First-principles data

Q: What does PBEsol+D3 give for Sr2SnSiGe [Pm]?
A: The density of states within about 0.2 eV of the Fermi level is 0.346 states/eV per atom.

Q: What does r2SCAN give for hexagonal Mo₄Al₃ [P6/mmm] (at the lattice parameters of Nb₄Al₃) (remark: doubtful: the average over energy may be far from the value at the Fermi level itself, and can even change the other way)?
A: The density of states within about 0.2 eV of the Fermi level is 0.697 states/eV per atom.

Task: estimate the SCAN result for orthorhombic LiZr₃ [Pmmn].
Answer: density of states within about 0.2 eV of the Fermi level 0.998 states/eV per atom

Task: estimate the r2SCAN+SOC result for tetragonal Ti₄MoPd [P4/mmm].
Answer: density of states within about 0.2 eV of the Fermi level 1.216 states/eV per atom

Q: What does vdW-DF-cx give for tetragonal AgNi₇ [P4/mmm]?
A: The density of states within about 0.2 eV of the Fermi level is 1.552 states/eV per atom, the spin polarisation near the Fermi level is -76.75 % and the largest spin moment on one atom is 0.637 μB.

Q: What does r2SCAN give for tetragonal Ti₃Zn₂Si [P4/mmm]?
A: The density of states within about 0.2 eV of the Fermi level is 0.819 states/eV per atom.

Task: estimate the LDA result for hcp Ag [P6₃/mmc] ([112̄0]–[0001] shear strain: +1.5%).
Answer: density of states within about 0.2 eV of the Fermi level 0.275 states/eV per atom, mean Fermi velocity 13.45 10⁵ m/s, energy relative to the unstrained cell 0.081 meV/atom and shear stress 0.319 GPa

Q: What does WC give for Y2PtPd [Fm-3m]?
A: The density of states within about 0.2 eV of the Fermi level is 0.583 states/eV per atom and the mean Fermi velocity is 6.517 10⁵ m/s.

Q: What does PBEsol+SOC give for tetragonal Au₂Ni₃ [I4/mmm] (at p = 3 GPa)?
A: The density of states within about 0.2 eV of the Fermi level is 1.218 states/eV per atom, the largest spin moment on one atom is 0.493 μB and the largest orbital moment on one atom, in size is 0.038 μB.

Q: What does HSE06 give for monoclinic La₂Y₂PSbBi₂ [P2/m] (biaxial ε∥ = -1.2%, (100) plane)?
A: The density of states within about 0.2 eV of the Fermi level is 0.087 states/eV per atom, the energy relative to the unstrained cell is 2.895 meV/atom and the mean in-plane stress, positive in tension is -1.264 GPa.

Q: What does r2SCAN give for trigonal BaSrZn₂SiAl [P3m1] (remark: doubtful: the average over energy may be far from the value at the Fermi level itself, and can even change the other way)?
A: The density of states within about 0.2 eV of the Fermi level is 0.519 states/eV per atom.

Task: estimate the r2SCAN result for Ta4Rh [I4/m].
Answer: density of states within about 0.2 eV of the Fermi level 0.640 states/eV per atom